crystal; space group; system; theory; remark; result
Ag3 La1 S3; R3̄, #148; electrons in the conduction band; HSE06 + spin-orbit coupling; -; "S (900 K, doping 1e+18 cm⁻³) -475 μV K⁻¹; S (900 K, doping 1e+19 cm⁻³) -281 μV K⁻¹; S (900 K, doping 1e+20 cm⁻³) -115 μV K⁻¹"
MgS; R3m; electrons; HSE06 + spin-orbit coupling; -; S (900 K, doping 1e+18 cm⁻³) -470 μV K⁻¹
Bi3 S6 Sc1; P2₁/m, #11; holes; r2SCAN + spin-orbit coupling; The undoped crystal's own electrons and holes change the coefficient by 10 μV/K or more up to 10¹⁹ per cm³ at 900 K, and the second set's often at heavier doping and lower temperature too. Those values hang on the gap, and on giving electrons and holes the same relaxation time. r2SCAN usually makes a gap too narrow. HSE06 gives these bands a gap of 1.07 eV; "S (900 K, doping 1e+18 cm⁻³) 73 μV K⁻¹; S (900 K, doping 1e+19 cm⁻³) 431 μV K⁻¹; S (900 K, doping 1e+20 cm⁻³) 272 μV K⁻¹; S (900 K, doping 1e+21 cm⁻³) 115 μV K⁻¹"
Cd2ZnSe3; Imm2; electrons; r2SCAN + spin-orbit coupling; -; "S (900 K, doping 1e+18 cm⁻³) -360 μV K⁻¹; S (900 K, doping 1e+19 cm⁻³) -178 μV K⁻¹; S (900 K, doping 1e+20 cm⁻³) -62 μV K⁻¹"